DFT results

crystal  space group  system  theory  remark  result
Be₂Ge₂PBi₂As  P1, no. 1  -  PET-OMat-S (machine-learned potential)  -  volume 23 Å³/atom
Ag2CdSiSSe3  Cm  +2% biaxial strain in the (001) plane  HSE  without LO-TO splitting  highest zone-center phonon 472 cm-1
CrPb2  P6222  -  GGA-PBEsol  not the ground state  magnetic moment 1.4 μB/atom
Zr₂Ir₃Al₂  R3̄m, no. 166  -  PET-OMat-S (machine-learned potential)  -  lowest optical phonon at the zone centre (negative if imaginary) 79.18 cm⁻¹